formula	space group	system	functional	remark	phonon frequency at 50% thermal conductivity accumulation [THz]	phonon mean free path at 50% cumulative thermal conductivity [nm]
w-AlN	-	tungsten substituting for aluminum, charge +2, 1 unpaired electron, no free-carrier scattering, 1e20 defects/cm³, 300 K, relaxation-time approximation	HSE06 (partly with r2SCAN force constants) + T-matrix and Boltzmann transport	the same calculation in r2SCAN missed its lab check on dopants that give free carriers; the defect's scattering is probably a little low; leaves out scattering by the defect's spin or reorientation; from a small supercell, whose images affect the defect strongly; the force constants are rough	6.8	38
3C-SiC	F-43m	Br on C's site, charge +1, no free-carrier scattering, 1e20 defects/cm³, 300 K, relaxation-time approximation	r2SCAN + T-matrix and Boltzmann transport	this method missed its lab check on dopants that give free carriers; the defect's scattering is probably a little low; may not be converged in the phonon mesh	1.9	2500